grain-boundary diffusion of Co along the (10$\bar{1}$1)[1$\bar{2}$10] symmetric tilt boundary of hcp Ru was studied in DFT-r2SCAN (remark: this method missed its lab check), where its migration barrier of the pair of substitutional Co and a vacancy on Ru sites (along [1-210]) equals 1.92 eV, its migration barrier of the pair of substitutional Co and a vacancy on Ru sites (along [10-1-2]) equals 2.50 eV, its migration barrier of the Co interstitial or interstitialcy (along [1-210]) equals 0.84 eV and its migration barrier of the Co interstitial or interstitialcy (along [10-1-2]) equals 2.29 eV.